{"formula": "isolated In atom on suspended defect-free graphene, strained 6% biaxially in tension", "case": "at the energy maximum along the penetration reaction coordinate", "xc": "r²SCAN+rVV10", "distance from the sheet's mid-plane [Å]": 1.17, "Bader charge of In [e]": 1.18, "Hirshfeld moment of In [μB]": 0.29, "net spin moment [μB]": 1, "shortest In-C distance [Å]": 2.11, "deformation energy of the sheet [eV]": 10.56}